Computed values

## InGaSe2 in I222
PBE results
volume: 27 Å³ per atom

## PbZnSSe in P3m1, +3% uniaxial strain along [0001], other dimensions held
rev-vdW-DF2 results
calculated smallest direct gap: 0.564 eV

## In2PAs in P-4m2, biaxially strained by +2.4% in the (001) plane
GFN1-xTB (tight binding) results
volume: 28 Å³ per atom

## rhombohedral potassium niobium oxide
RPBE results
calculated smallest direct gap: 3.688 eV